Task: estimate the DFT-r2SCAN result for Zr₆In₂ON in I4/mmm.
Answer: average net Bader charge per Zr atom 1.07 e, average net Bader charge per In atom -1.39 e, average net Bader charge per O atom -1.55 e and average net Bader charge per N atom -2.06 e

Task: estimate the DFT-r2SCAN result for Rb₄Mg₂PbSn in Amm2.
Answer: average net Bader charge per Rb atom 0.69 e, average net Bader charge per Mg atom 1.01 e, average net Bader charge per Pb atom -2.36 e and average net Bader charge per Sn atom -2.44 e

Task: estimate the DFT-r2SCAN result for Mg₄Pt₂Au in R-3m.
Answer: average net Bader charge per Mg atom 1.58 e, average net Bader charge per Pt atom -2.51 e and average net Bader charge per Au atom -1.31 e

Task: estimate the DFT-r2SCAN result for Pt₂MnAl in I4/mmm.
Answer: average net Bader charge per Pt atom -1.53 e, average net Bader charge per Mn atom 1.01 e and average net Bader charge per Al atom 2.06 e

Q: What does DFT-r2SCAN give for CaSc₂Se₄ in Cmcm?
A: The average net Bader charge per Ca atom is 1.52 e, the average net Bader charge per Sc atom is 1.82 e and the average net Bader charge per Se atom is -1.29 e.

Task: estimate the DFT-r2SCAN result for Ac2TlIn in Fm-3m.
Answer: average net Bader charge per Ac atom 1.35 e, average net Bader charge per Tl atom -1.31 e and average net Bader charge per In atom -1.39 e

Task: estimate the r²SCAN+U result for LaCoB5O10 in P21/c.
Answer: average net Bader charge per La atom 2.28 e, average net Bader charge per Co atom 1.46 e, average net Bader charge per B atom 2.43 e and average net Bader charge per O atom -1.59 e

Q: What does DFT-r2SCAN give for Fe₆AlSi in P4/mmm?
A: The average net Bader charge per Fe atom is -0.18 e, the average net Bader charge per Al atom is 1.42 e and the average net Bader charge per Si atom is -0.35 e.